DFT results

| crystal | symmetry | functional | calculated bandgap energy [eV] |
|---|---|---|---|
| monoclinic Li₂YRhO₄ | P2/m, No. 10 | HSE | 3.08 |